Calculated properties

compound  system  functional  remark  result
the aqueous conversion of [In(C6H6O7)(H2O)4]⁺ (pentagonal bipyramidal, singlet, ligand bound by 1 alcohol OH and 2 carboxyl O, protonated at carboxyl O and coordinated alcohol O) to [In(C6H6O7)(H2O)4]⁺ (octahedral, singlet, ligand bound by 1 alcohol O and 1 carboxyl O, protonated at carboxyl O ×2)  ligand, in any protonation state: citrate  LC-ωPBE-D3(BJ)/SMD//B3LYP-D4 with no outer waters  not checked against measurements  ΔG⦵ at 25 °C -18.2 kJ/mol
defect complex of an oxygen vacancy and an added sulfur atom near the a-HfO2/a-SiO2 heterointerface  1.2 Å into the amorphous HfO2 from interface 1  HISS  one site in one model; a nearby site is lower; a lower state of another sort isn't counted; a lower structure may be missing; includes a wider rearrangement of the stack; not checked against measurements  dissociation energy for release of a free S atom, defect charge q = +2 in both initial and final states 2.39 eV; dissociation energy for release of a free S atom, E_F at midgap of a-HfO2 3.61 eV